Simulation summary

Crystal & Space group & experimental value & Functional & Result \\
\hline
Ag1 Ba2 Si3 & #70 & - & HSE06 with spin–orbit coupling & electron mass in the lightest direction 0.52 m_e; electron mass in the heaviest direction 1.2 m_e; electron density of states mass 0.81 m_e; effective density of conduction states at 300 K 1.8e+19 per cm³; hole mass 0.95 m_e; hole mass in the lightest direction 0.67 m_e \\
VTe2 & P-6m2 & - & DFT-HSE06 & electron mass in the lightest direction 1.2 m_e; electron density of states mass 2.5 m_e; effective density of conduction states at 300 K 1e+20 per cm³; hole mass 0.58 m_e; hole mass in the lightest direction 0.25 m_e; hole mass in the heaviest direction 1.8 m_e \\
Se3 V2 & #11 & - & DFT-HSE06 & electron mass in the lightest direction 0.99 m_e; electron mass in the heaviest direction 1.9 m_e; electron density of states mass 0.83 m_e; effective density of conduction states at 300 K 1.9e+19 per cm³; hole mass 0.87 m_e; hole mass in the lightest direction 0.78 m_e \\
ZnGeAs2 & P-4m2 & ZnGeAs2 (chalcopyrite, I-42d): hole mass = 0.4 m_e & HSE06 with spin–orbit coupling & electron mass in the lightest direction 0.13 m_e; electron mass in the heaviest direction 0.16 m_e; electron density of states mass 0.24 m_e; effective density of conduction states at 300 K 2.9e+18 per cm³; hole mass 0.31 m_e; hole mass in the lightest direction 0.26 m_e \\